Calculated properties

HSE06 on r²SCAN+rVV10 geometries gives GaN with 58.3% cation-site Sc doping in the layered-hexagonal (h-BN-type) phase, layers held planar (σ = 0, single SQS configuration, Sc28Ga20N48) (remark: not checked against measurements) an energy relative to the wurtzite phase of 36.2 meV per formula unit.
HSE06 on r²SCAN+rVV10 geometries gives layered hexagonal (held flat) Ga0.75Sc0.25N with Al on 8.33% of the cation sites (stress-free, one quasi-random Ga32Sc12Al4N48 cell) (remark: not checked against measurements) an energy relative to the wurtzite phase of 261.1 meV per formula unit.
r²SCAN+rVV10 predicts that cubic zinc-blende GaN with 41.7% of the cations substituted by Gd (σ = 0, single SQS configuration, Ga28Gd20N48) (remark: not checked against measurements) has an energy relative to the wurtzite phase of 69.8 meV per formula unit.
r²SCAN+rVV10 predicts that cubic zinc-blende AlN with 50% of the cations substituted by In (σ = 0, single SQS configuration, Al24In24N48) (remark: not checked against measurements) has an energy relative to the wurtzite phase of 16.2 meV per formula unit.
DFT-PBEsol gives layered hexagonal (held flat) ZnO with Mg on 58.3% of the cation sites (stress-free, one quasi-random Mg28Zn20O48 cell) (remark: not checked against measurements) an energy relative to the wurtzite phase of -0.5 meV per formula unit.
HSE06 on r²SCAN+rVV10 geometries predicts that Y-alloyed AlN in the layered hexagonal phase (layers held flat, 8.33% Y on cation sites, ordered in full columns along c) (Al44Y4N48 periodic cell, no epitaxial constraint, relaxed lattice) (remark: not checked against measurements) has an energy relative to the wurtzite phase of 279.0 meV per formula unit.
DFT-r2SCAN gives layered hexagonal AlN co-doped with 8.33 cat% B and 8.33 cat% Lu, held flat (σ = 0, single SQS configuration, Al40B4Lu4N48) (remark: not checked against measurements) an energy relative to the wurtzite phase of 269.0 meV per formula unit.
HSE06 on r²SCAN+rVV10 geometries gives layered hexagonal GaN co-doped with 12.5 cat% Mg and 12.5 cat% Si, held flat (σ = 0, single SQS configuration, Ga36Mg6Si6N48) (remark: not checked against measurements) an energy relative to the wurtzite phase of 428.0 meV per formula unit.
HSE06 on r²SCAN+rVV10 geometries predicts that layered hexagonal AlN co-doped with 12.5 cat% Ca and 12.5 cat% Ti, held flat (σ = 0, single SQS configuration, Al36Ca6Ti6N48) (remark: not checked against measurements) has an energy relative to the wurtzite phase of 167.0 meV per formula unit.
r²SCAN+rVV10 predicts that zb-Al0.75Sc0.25N:Zr with Zr on 6.25% of cation sites and compensating cation vacancies on 2.08% (σ = 0, single SQS configuration, Al32Sc12Zr3N48) (remark: not checked against measurements) has an energy relative to the wurtzite phase of 137.7 meV per formula unit.
DFT-PBEsol gives zinc blende Al0.75Sc0.25N with Gd on 2.08% of the cation sites (stress-free, one quasi-random Al35Sc12GdN48 cell) (remark: not checked against measurements) an energy relative to the wurtzite phase of 100.8 meV per formula unit.
HSE06 on r²SCAN+rVV10 geometries predicts that AlN:Mg,O (layered hexagonal, planarity enforced, Mg = 4.17% of cations, O = 4.17% of anions) (σ = 0, single SQS configuration, Al46Mg2N46O2) (remark: not checked against measurements) has an energy relative to the wurtzite phase of 193.0 meV per formula unit.
DFT-PBEsol predicts that layered hexagonal (held flat) AlN with Ge on 18.8% of the cation sites and compensating vacancies on 6.25% of the cation sites (stress-free, one quasi-random Al36Ge9N48 cell) (remark: not checked against measurements) has an energy relative to the wurtzite phase of 190.3 meV per formula unit.
DFT-r2SCAN predicts that Mg-Zr codoped zincblende GaN with 4.17% and 4.17% of the cations replaced, respectively (σ = 0, single SQS configuration, Ga44Mg2Zr2N48) (remark: not checked against measurements) has an energy relative to the wurtzite phase of 28.8 meV per formula unit.
r²SCAN+rVV10 gives zb-GaN:Hf with Hf on 6.25% of cation sites and compensating cation vacancies on 2.08% (σ = 0, single SQS configuration, Ga44Hf3N48) (remark: not checked against measurements) an energy relative to the wurtzite phase of 23.8 meV per formula unit.
HSE06 on r²SCAN+rVV10 geometries gives halite-type Al0.83Sc0.17N with lanthanum replacing 2.08% of the host cations (σ = 0, single SQS configuration, Al39Sc8LaN48) (remark: the same calculation in r2SCAN+rVV10 missed its lab check) an energy relative to the wurtzite phase of 271.5 meV per formula unit.